First-principles data

An In atom (bonded to 6 O; 3.98 Å from the defect) at an O vacancy (charge +2; the missing O was bonded to 2 In and 2 Zn; nearest metals In at 2.2 Å, In at 2.4 Å, Zn at 2.7 Å, Zn at 2.9 Å and Zn at 3.1 Å) in amorphous InGaZnO4 quenched at 270 K/ps was studied in LAK on r2SCAN geometries (remark: such values missed their lab check, which had only other elements; a learned potential made the glass; the sign means little, as η is near 1), where its ¹¹⁵In quadrupolar coupling constant C_Q equals -260 MHz.

Within HSE06 on r2SCAN geometries, an In atom (bonded to 4 O and 1 H; to 5 O without the defect; 1.94 Å from the defect) at an O vacancy holding two H (charge 0; as two H on metals; the missing O was bonded to 1 In and 3 Zn; nearest metals Zn at 2.0 Å, Zn at 2.1 Å, In at 2.4 Å, Zn at 2.6 Å and Zn at 2.6 Å) in amorphous In-Zn oxide (In:Zn = 1:5) (remark: such values missed their lab check, which had only other elements; a learned potential made the glass) is found to have a ¹¹⁵In quadrupolar coupling constant C_Q of 182 MHz.

Within HSE06 on r2SCAN geometries, an In atom (neighbours O at 2.07, 2.10, 2.15, 2.19 and 2.40 Å; nearest metal Zn at 3.31 Å; 3.0 Å from the defect) at interstitial H (charge +1; as a hydroxyl; nearest metals Zn at 2.3 Å, Zn at 2.3 Å, In at 2.6 Å, Ga at 2.8 Å and In at 3.0 Å) in amorphous In-Ga-Zn-O (In:Ga:Zn = 2:1:1) (remark: such values missed their lab check, which had only other elements; a learned potential made the glass) is found to have a ¹¹⁵In quadrupolar coupling constant C_Q of 384 MHz and a η (EFG) of 0.84.

Within r2SCAN meta-GGA, an In atom (bonded to 6 O; 3.35 Å from the defect) at interstitial H (charge -1; as H on metal; nearest metals Ga at 1.8 Å, In at 1.8 Å, In at 2.9 Å, Ga at 3.0 Å and Ga at 3.3 Å) in amorphous In-Ga oxide (In:Ga = 2:1) (remark: such values missed their lab check, which had only other elements; a learned potential made the glass; usually not the lowest form at this charge) is found to have a ¹¹⁵In quadrupolar coupling constant C_Q of 186 MHz and a η (EFG) of 0.45.

Within HSE06 on r2SCAN geometries, an In atom (bonded to 5 O; 2.63 Å from the defect) at interstitial H (charge +1; as a hydroxyl; nearest metals Zn at 2.2 Å, In at 2.5 Å, In at 2.6 Å, In at 2.7 Å and In at 2.9 Å) in amorphous In-Ga-Zn oxide (In:Ga:Zn = 10:1:1) (remark: such values missed their lab check, which had only other elements; a learned potential made the glass) is found to have a ¹¹⁵In quadrupolar coupling constant C_Q of -254 MHz.

An In atom (bonded to 5 O at 2.08 to 2.26 Å) in amorphous In-Ga-Zn oxide (In:Ga:Zn = 1:3:2) (defect-free, quenched sample 1) was studied in r2SCAN meta-GGA (remark: such values missed their lab check, which had only other elements; a learned potential made the glass), where its ¹¹⁵In quadrupolar coupling constant C_Q equals -280 MHz and its η (EFG) equals 0.61.

An In atom (bonded to 5 O; 3.88 Å from the defect) at an O vacancy holding one H (charge +1; as H on metal; the missing O was bonded to 3 In; nearest metals In at 2.0 Å, In at 2.1 Å, In at 2.2 Å, In at 3.7 Å and In at 3.7 Å) in non-crystalline In-Ga oxide of metal composition In:Ga = 3:1 was studied in LAK on r2SCAN geometries (remark: such values missed their lab check, which had only other elements; a learned potential made the glass), where its ¹¹⁵In quadrupolar coupling constant C_Q equals -419 MHz.

Within LAK on r2SCAN geometries, an In atom (bonded to 6 O; 3.63 Å from the defect) at interstitial H (charge -1; as H on metal; nearest metals Zn at 1.7 Å, Zn at 1.9 Å, In at 2.2 Å, Zn at 2.7 Å and Ga at 3.5 Å) in amorphous In-Ga-Zn-O (In:Ga:Zn = 1:1:2) (remark: such values missed their lab check, which had only other elements; a learned potential made the glass; usually not the lowest form at this charge) is found to have a ¹¹⁵In quadrupolar coupling constant C_Q of -284 MHz.